## diamond cubic Si, Mn interstitial defect, charge +1, spin 2, about C3v symmetry, nucleus: Si with 4 Si at 2.34 to 2.41 Å and 1 Mn at 2.47 Å, 2.47 Å from the atom with the most spin, mean of 3 alike
HSE06 results
remark: the isotropic part lacks core polarization
isotropic hyperfine constant a(²⁹Si): 5.62 MHz
anisotropic part b of the silicon-29 hyperfine interaction (where A∥ = a + 2b): 1.09 MHz

## beta-Si3N4, Al substitutional on Si neighboring a C substitutional on Si, charge 0, spin 1/2, about C1 symmetry, nucleus: Si with 4 N at 1.72 to 1.74 Å, 1.72 Å from the atom with the most spin, the higher in isotropic coupling's size of 2 such
r2SCAN on HSE06 geometries results
remark: the isotropic part lacks core polarization
isotropic hyperfine constant a(²⁹Si): 31.2 MHz
anisotropic part b of the silicon-29 hyperfine interaction (where A∥ = a + 2b): 0.53 MHz

## alpha-quartz SiO2 (P3221), Ge on Si's site next to interstitial F, charge 0, spin 1/2, about C1 symmetry, nucleus: Si with 4 O at 1.60 to 1.67 Å, 1.67 Å from the atom with the most spin
DD-PBE0 on HSE06 geometries results
remark: HSE06, which gave the structure, may spread the hole too far; the isotropic part lacks core polarization
isotropic hyperfine constant a(²⁹Si): 29.6 MHz
anisotropic part b of the silicon-29 hyperfine interaction (where A∥ = a + 2b): -0.64 MHz

## 4H-SiC, native Si interstitial, 4H polytype, charge -1, spin 1/2, about C1 symmetry, nucleus: Si with 4 C at 1.79 to 1.89 Å, 2.82 Å from the atom with the most spin
r2SCAN on HSE06 geometries results
remark: this charge is never the stable one; the isotropic part lacks core polarization
isotropic hyperfine constant a(²⁹Si): -19.1 MHz
anisotropic part b of the silicon-29 hyperfine interaction (where A∥ = a + 2b): -2.02 MHz

## zincblende Si0.5Ge0.5, native Ge interstitial, an ordered alloy, charge +1, spin 1/2, about Cs symmetry, nucleus: Si with 4 Ge at 2.40 to 2.41 Å, 4.62 Å from the atom with the most spin
HSE06 results
remark: this charge is never the stable one; the isotropic part lacks core polarization
isotropic hyperfine constant a(²⁹Si): -68.6 MHz
anisotropic part b of the silicon-29 hyperfine interaction (where A∥ = a + 2b): -3.19 MHz

## Si2N2O (Cmc21), vacancy of O next to interstitial H, charge -2, spin 1/2, about C1 symmetry, nucleus: Si with 3 N at 1.79 to 1.83 Å and 1 Si at 2.29 Å, 2.29 Å from the atom with the most spin
DD-PBE0 on HSE06 geometries results
remark: the isotropic part lacks core polarization
isotropic hyperfine constant a(²⁹Si): -119 MHz
anisotropic part b of the silicon-29 hyperfine interaction (where A∥ = a + 2b): -19.7 MHz